## wurtzite GaN, fluorine–indium complex (F_i–In_Ga), charge -1, atom: F with 5 Ga at 2.00 to 2.59 Å, 6 N at 2.32 to 2.46 Å and 1 In at 2.48 Å, part of the defect
r2SCAN ΔSCF results
remark: such values missed their lab check, which had only other elements
core-level F 1s binding-energy shift (relative to F on N's site at charge +2): -3.46 eV
initial-state part of the F 1s shift (relative to F on N's site at charge +2): -4.03 eV
final-state (screening) part of the F 1s shift (relative to F on N's site at charge +2): 0.57 eV

## single Sc-for-Ir substitution 4.4 Å under the mixed Al–Ir termination of IrAl(110)
BEEF-vdW on rescaled rev-vdW-DF2 geometries results
remark: the same calculation in rev-vdW-DF2 missed its lab check on pure metals
substitution energy (Sc taken from solid Sc, Ir returned to solid Ir): 1.37 eV

## monoclinic (P21/c) ZrO2 where La occupies 3.12% of the cation sites and H occupies 1.56% of the anion sites, stress-free, Zr31LaO63H SQS supercell, one configuration
GGA-PBEsol results
mean static permittivity (at fixed strain): 20.9
lowest principal static permittivity (at fixed strain): 17.2
middle principal static permittivity (at fixed strain): 21.9
highest principal static permittivity (at fixed strain): 23.7

## clean GaAs(110), C atom (bonded to 3 H and N; C-N 1.47 Å; one of 2 alike) of intact adsorbed Sn(NMe2)4, coverage 0.74 × 10¹⁴ cm⁻²
HSE06 ΔSCF on r2SCAN+rVV10 geometries results
remark: its lab check passed, but had no case like this; partly dissociated, with a bond stretched by over 18%
core-level C 1s binding energy (from the vacuum level of the adsorbate-free surface, calibrated to one measured line): 290.08 eV

## rearranged form of amorphous HfO2 with F, then modified (O replaced by 2 F: 3.3 per nm²), recoil ejection of HfF5 from the surface, HfF5 with its bridging ligands kicked collectively along the outward normal, 1 Hf–O + 1 Hf–F + 4 F–Hf bonds to the surface, Hf depth 2.21 Å below the top atom, cell area 1.19 nm², 0 K
r²SCAN results
remark: not checked against measurements; a learned potential made the glass
frozen-atom removal energy (to take neutral HfF5 far away with every atom frozen): 14.56 eV

## bare tetragonal W2N(001), of the β-Mo2N type, ordered monolayer of the amine C18H39N (R-NH2 → RNH2*, R = octadecyl), coverage 5.46 molecules nm⁻², 1 per surface cell
rev-vdW-DF2 results
number of gauche bonds in the tails: 0 per cell
mean number of bonds to the surface: 1 per molecule
bond length from the molecule's N to the surface's W: 2.26 Å

## SiO2 on Si3N4, N atom (bonded to 3 Si at 1.68 to 1.75 Å; 2.7 Å from the defect's centre; 1.4 Å into the amorphous Si3N4 from the interface) at an N dangling bond (backed by two Si) with Se in place of the N (charge -2; 3.7 Å into the amorphous Si3N4 from the interface) in a stack
HSE results
remark: one small model of the interface; atoms move off their sites
intrinsic-atomic-orbital (IAO) charge of N (ground state): -1.13 e

## bare C54-TiSi2(001), surface Ti atom (bonded to H and 8 Si; level with the adsorbate-free surface's top heavy atom) beside intact adsorbed SiH3Cl, coverage 0.64 per nm²
r2SCAN ΔSCF on r2SCAN+rVV10 geometries results
remark: its lab check passed, but had no case like this; the thin slab distorts; the surface is metastable, as it has a lower form; at best metastable, as a reacted form is lower
core-level Ti 2p3/2 binding-energy shift (relative to the substrate's own line): 0.59 eV
initial-state part of the Ti 2p3/2 shift (relative to the substrate's own line): 0.91 eV
final-state (screening) part of the Ti 2p3/2 shift (relative to the substrate's own line): -0.32 eV

## amorphous In-Zn-O with In:Zn = 5:1, O atom (bonded to 3 In and 1 Zn; 3.94 Å from the defect) at interstitial H (charge -1; as H on metal; nearest metals In at 1.9 Å, In at 1.9 Å, In at 3.1 Å, In at 3.3 Å and Zn at 3.4 Å)
r²SCAN results
remark: not checked against measurements; a learned potential made the glass; usually not the lowest form at this charge; without the cell's charged background, about 0.2 eV higher per unit of positive charge; with the core hole its sign may differ
initial-state O 1s binding-energy shift (relative to its element's mean in the defect-free film): -0.03 eV
initial-state O 1s binding-energy shift (relative to the same atom without the defect): -0.13 eV

## surface step CHCHCCHCH2CHC* + O* → CCHCH2CHCCHC* + OH* on the (111) face of platinum
optB88-vdW//rev-vdW-DF2 results
remark: the same calculation in rev-vdW-DF2 missed its lab check
activation barrier from the separately adsorbed reactants: 1.66 eV

## the reaction NH3* → NH2* + H* on Mo(321) precovered with 10.8 F per nm², 1.11 nm² cell
RPBE//rev-vdW-DF2 results
activation barrier from the adsorbed reactant: 1.25 eV
reverse activation barrier from the separately adsorbed products: 1.15 eV
energy of the transition state less that on the clean surface, both relative to the gas: 0.99 eV

## F-terminated Si(110) (one F per surface Si atom), etch step (*Si)SiF3 + H2O(g) → *SiH + SiF3(OH)(g) (H2O breaking the last Si-Si back bond; once the site has reacted with 2 F2), 1.25 nm² supercell
HSE06-D3(BJ)//r2SCAN+rVV10 with a ωB97M-V cluster correction results
remark: r2SCAN+rVV10 missed its lab check on barriers
activation barrier (from the adsorbed state): 0.89 eV
transition-state energy (relative to the separated reactants): 0.66 eV